Calculated properties

1. Ba₃Gd₂WO₉ (P-3m1): r2SCAN+U volume 16.0 Å³ per atom
2. MnAl2Te4 (I-42m): r2SCAN+rVV10 volume 31.2 Å³ per atom